Calculated properties

We ran HSE06+D3(BJ) on HfZrNb2N4 in P3m1 (remark: doubtful: it includes the strain energy of another functional's geometry) and found that its formation energy per atom is -1.12 eV per atom.
We ran r²SCAN on RuNbSr8O12 in R-3, #148 and found that its volume is 15.1 Å³/atom.
When ordered Mg2AgAu2In0.5Ga0.5 in P2/m, #10 is calculated with PET-OMat-S (machine-learned potential), the bulk modulus K is 76 GPa.
When CuCoRhNb in F-43m, #216 is calculated with PBEsol, the volume is 13.1 Å³/atom.